| Formula | Case | Method | Remark | ΔE_seg, most stable site, referenced to the like site in bulk Al₃Sc (negative for binding) [eV] |
|---|---|---|---|---|
| L12 Al₃Sc Σ5 (210)[001] STGB containing Ni substituted for Sc | solute coverage 0.89 atoms/nm² | r²SCAN | not checked against measurements | -1.21 |